Formula	Symmetry	Functional	Calculated excess of the optical onset over the energy gap [eV]	Direct absorption edge (α = 10 μm⁻¹) [eV]	α_direct at λ = 589 nm [per μm]	Ideal PCE at 0.5 μm absorber thickness (direct transitions only) [%]
TaKCs2Te4	I-42m	r2SCAN+rVV10 shifted to the HSE06 gap	0.02	2.54	1.3	20.4